Simulation summary

Formula  Symmetry  Theory  Remark  Result  lab value
ScNbMo4  F-43m  r2SCAN  -  ε_2^inter(0.5 eV) 23; ε_2^inter(0.75 eV) 28; ε_2^inter(1 eV) 44; ε_2^inter(1.25 eV) 53; ε_2^inter(1.5 eV) 51; ε_2^inter(2 eV) 41  -
Sr₃Zn₂In₉  No. 71  r2SCAN  -  ε_2^inter(3 eV) 13; ε_2^inter(5 eV) 3.4  -
V₂SiC  No. 194  r2SCAN  -  V_zz at the C nucleus -0.05 ×10²¹ V/m²; EFG asymmetry (C) 0.00  -
CuIrS2  C2/m  r2SCAN  -  C44 57.3 GPa; C55 34.9 GPa; C66 57.2 GPa; C15 38.2 GPa; C25 15.1 GPa; C35 3.5 GPa  -
LiCr₂VO₆  No. 146  r²SCAN+U  -  conduction-band effective mass parallel to the ab plane 21 m_0; electron m* (∥ c) 6.0 m_0  -
Ba₃Mn₂ZrO₉  No. 194  r²SCAN+U  -  conduction-band effective mass 19.00 m_0  -
LaAu2Zn  Pnma  r2SCAN  -  ε_1 at 633 nm -6.1; ε″(633 nm) 19  -
C₈H₁₂Cl₂O₄  No. 14  r²SCAN+rVV10  -  ΔE_f -0.44 eV/atom  -
Sr₂Pd₃AuAs₄  No. 115  r2SCAN  -  R(450 nm) 33 %; R(550 nm) 47 %; R(633 nm) 57 %; R(650 nm) 59 %  -
HfZrTi  No. 187  r2SCAN  -  unscreened Drude plasma frequency ħω_p 3.13 eV; energy of the lowest-lying plasmon 8.69 eV; solar-weighted absorptance of an optically thick sample 40 %; daylight transmittance of a 10 nm film 17 %; hyperbolic bandwidth 0.00 eV; interband ε_2 averaged over 800–2500 nm 46  -
Ba₄Pt₃Ag  No. 25  r2SCAN  -  V_zz at the Ag nucleus 9.06 ×10²¹ V/m²; EFG asymmetry (Ag) 0.61  -
BaMg₂F₇  No. 65  r2SCAN  -  nearest-neighbour Mg–F distance 1.96 Å; nearest-neighbour Ba–F distance 2.72 Å  -
NaSr₂MnH₆  No. 225  r2SCAN  -  electron density-of-states effective mass 4.1 m_0; conduction-band effective DOS at room temperature 2.1e+20 per cm³; ΔE to next CB 0.71 eV; effective mass (holes) 16 m_0; hole density-of-states effective mass 49 m_0; effective density of states in the valence band at room temperature 8.7e+21 per cm³  -
Ba₂IF₃  No. 164  r²SCAN shifted to the HSE06 gap + SOC  -  photon energy at which the direct absorption coefficient reaches 1 μm⁻¹ 5.60 eV; calculated absorption onset relative to the band gap 0.04 eV; photon energy at which the direct absorption coefficient reaches 10 μm⁻¹ 6.24 eV; α at 589 nm (direct transitions only) 0.00 per μm; ideal solar cell efficiency η (thickness L = 0.5 μm, direct absorption) 0.0 %  -
Ca₂NiIr₃Ga₄  No. 115  r2SCAN  -  V/N 17.7 Å3/atom  -
Pd₈PtTe₂  No. 12  r2SCAN  -  ε_1 at 633 nm -8.5; ε″(633 nm) 21  -
BaCa₂Bi₂  No. 164  r²SCAN+rVV10  -  electron density-of-states effective mass 1.4 m_0; conduction-band effective DOS at room temperature 4e+19 per cm³; ΔE to next CB 0.99 eV; effective mass (holes) 0.75 m_0; hole density-of-states effective mass 1.2 m_0; effective density of states in the valence band at room temperature 3.2e+19 per cm³  -
CuAu4Si  P-1  r2SCAN  metallic, and in good metals electrons carry most of the heat  bulk/shear modulus ratio 5.49; speed of sound (longitudinal) 3.32 km/s; transverse wave speed c_T 1.27 km/s; average sound velocity 1.44 km/s; Debye temperature θ_D 167 K; lower limit of lattice thermal conductivity 0.50 W/m-K  -
AgZn2WO6  P21/c  r2SCAN  -  electron occupation of the 4d subshell per silver atom 9.4; occupied Ag 4d band centre relative to the VBM -3.15 eV; electron occupation of the 3d subshell per zinc atom 9.9; occupied Zn 3d band centre relative to the VBM -4.99 eV; electron occupation of the 5d subshell per tungsten atom 3.0; occupied W 5d band centre relative to the VBM -4.93 eV  -
Sc2SiO4(CO3)  P-1  r2SCAN  -  nearest-neighbour C–O distance 1.27 Å; nearest-neighbour Si–O distance 1.61 Å; nearest-neighbour Sc–O distance 2.07 Å  -
Ba₄In₂Te₂S₅  No. 127  r²SCAN+rVV10  -  incompressibility 39 GPa  -
Pd₆Pt₂Sn  No. 12  r2SCAN  metallic, and in good metals electrons carry most of the heat  bulk/shear modulus ratio 3.77; speed of sound (longitudinal) 4.38 km/s; transverse wave speed c_T 1.94 km/s; average sound velocity 2.19 km/s; Debye temperature θ_D 261 K; lower limit of lattice thermal conductivity 0.74 W/m-K  -
ScHfRu  No. 38  r2SCAN  -  ε_2^inter(3 eV) 15; ε_2^inter(5 eV) 11  -
FrMgSb  P4/nmm  r²SCAN+rVV10 shifted to the HSE06 gap  -  n(0) 2.78; high-frequency dielectric constant 7.72; refractive index n (λ = 589 nm) 3.33; double refraction at long wavelengths 0.118; birefringence at 589 nm 0.214; photon energy at which the direct absorption coefficient reaches 1 μm⁻¹ 1.76 eV  -
Rb₂MnZrSe₄  No. 70  r²SCAN+rVV10  -  nearest-neighbour Zr–Se distance 2.52 Å; nearest-neighbour Mn–Se distance 2.54 Å; nearest-neighbour Rb–Se distance 3.69 Å  -
SrSnBi4  C2/m  r²SCAN+rVV10  -  bare plasma frequency ω_pl 2.82 eV; r.m.s. Fermi speed 5.29 ×10⁵ m/s; resistivity–mean free path product (ρλ) 35.2 ×10⁻¹⁶ Ω m²; lowest plasma frequency ω_p 2.51 eV; max. plasma freq. 3.17 eV; resistivity scaling figure of merit ρλ for the best axis 30.0 ×10⁻¹⁶ Ω m²  -
Fe₅Ni₇  No. 12  r2SCAN  metallic, and in good metals electrons carry most of the heat  bulk/shear modulus ratio 2.62; speed of sound (longitudinal) 5.86 km/s; transverse wave speed c_T 2.95 km/s; average sound velocity 3.30 km/s; Debye temperature θ_D 441 K; lower limit of lattice thermal conductivity 1.3 W/m-K  -
UCu₄Ag  No. 216  r2SCAN  -  calculated band gap 0.00 eV  band gap = 0 eV (a metal, no gap)
WPt₆Cu₅  No. 65  r2SCAN  -  colour parameter L* 84; a* coordinate in CIELAB color space 0.00; CIELAB b* 2; C* 2  -
HfCu₄Zn₈  No. 139  r2SCAN  -  hyperbolic bandwidth 0.00 eV; interband ε_2 averaged over 800–2500 nm 59  -
Bi25MnO40  C2  r²SCAN+U  -  volume magnetization μ_0M 0.021 T  -
CaY2Sc  P4/mmm  r2SCAN  -  electron occupation of the 4d subshell per yttrium atom 2.2; barycentre of the filled part of the Y 4d band referenced to the Fermi energy -1.05 eV; electron occupation of the 3d subshell per scandium atom 1.8; barycentre of the filled part of the Sc 3d band referenced to the Fermi energy -0.97 eV  -